Computed values

glassy InGaZnO<sub>4</sub>, O atom (bonded to 1 In, 1 Ga and 1 Zn; 3.58 Å from the defect) at an O vacancy holding one H (charge +1; as H on metal; the missing O was bonded to 1 In, 1 Ga and 1 Zn; nearest metals Zn at 2.0 Å, Ga at 2.0 Å, In at 2.5 Å, Ga at 2.7 Å and Ga at 3.1 Å) / r2SCAN (remark: not checked against measurements; a learned potential made the glass; without the cell's charged background, about 0.2 eV higher per unit of positive charge; with the core hole its sign may differ) / initial-state chemical shift of the O 1s binding energy from its mean in the defect-free film: 0.43 eV / O 1s binding energy shift without final-state effects, relative to the same atom in the absence of the defect: 0.14 eV